compound, system, functional, d(H–Cl) at the TS (bond formed) [Å], d(Hf–O) at the TS (bond formed) [Å], d(O–H) at the TS (bond cleaved) [Å], d(Hf–Cl) at the TS (bond cleaved) [Å], lower bound on the imaginary frequency of the transition state [1/cm]
α-cristobalite SiO2(101) with 4.9 single silanols per nm², "reaction O-HfCl3* + H2O → O-HfCl2(OH)* + HCl (co-reactant's ligand exchange; following O-H* + HfCl4 → O-HfCl3* + HCl; the grafted Hf is bonded to one O and one OH of the surface), 1.63 nm² cell", r²SCAN+rVV10, 1.30, 1.94, 2.08, 2.97, 78